| crystal | symmetry | system | method | result | experimental value |
|---|---|---|---|---|---|
| Ti2NbCN2 | R-3m | - | isotropic Eliashberg theory in r²SCAN | superconducting temperature by isotropic Eliashberg theory 4.2 K | - |
| Mo3Tc2Si3 | Ibam | spin-orbit: if heavy | isotropic Eliashberg theory in r²SCAN | superconducting temperature by isotropic Eliashberg theory 11.9 K | - |
| Li2AlB2 | R-3m | spin-orbit: if heavy | isotropic Eliashberg theory in r²SCAN | superconducting temperature by isotropic Eliashberg theory 9.9 K | - |
| Mo2Tc | P-3m1 | - | isotropic Eliashberg theory in PBEsol | superconducting temperature by isotropic Eliashberg theory 22.7 K | - |
| PdAu2Be3 | P4mm | - | isotropic Eliashberg theory in r²SCAN | superconducting temperature by isotropic Eliashberg theory 0.6 K | - |
| PdCdAs | I4/mmm | - | isotropic Eliashberg theory in r²SCAN | superconducting temperature by isotropic Eliashberg theory 0.0 K | - |
| Mg4RhPt6Si6 | Im-3m | spin-orbit: if heavy | Eliashberg theory (on r²SCAN's linear response, with PBEsol's spin-orbit correction) | superconducting temperature by isotropic Eliashberg theory 0.0 K; superconducting temperature by anisotropic Eliashberg theory in r2SCAN, with any correction for spin-orbit coupling 0.0 K; electron-phonon coupling λ 0.23; logarithmic mean energy of the phonons that couple in r2SCAN, with any correction for spin-orbit coupling 22.8 meV; Sommerfeld coefficient γ in r2SCAN, with any correction for spin-orbit coupling 9.14 mJ/(mol K²); product of λ and the phonons' mean square energy in r2SCAN, with any correction for spin-orbit coupling 199 meV² | - |
| YZr3MoTc7 | P3m1 | spin-orbit: if heavy | isotropic Eliashberg theory in r²SCAN | superconducting temperature by isotropic Eliashberg theory 14.0 K | - |
| Co3NiSi8 | Pm-3m | - | isotropic Eliashberg theory in r²SCAN | superconducting temperature by isotropic Eliashberg theory 0.0 K | - |
| SrGaSn | P3m1 | - | isotropic Eliashberg theory in PBEsol | superconducting temperature by isotropic Eliashberg theory 4.1 K | - |
| TiNb2 | P21/m | spin-orbit: if heavy | isotropic Eliashberg theory in r²SCAN | superconducting temperature by isotropic Eliashberg theory 13.5 K | TiNb2 (Im-3m): superconducting temperature 9.3 K |
| Na6RhH8 | Fm-3m | - | isotropic Eliashberg theory in r²SCAN | superconducting temperature by isotropic Eliashberg theory 0.0 K | - |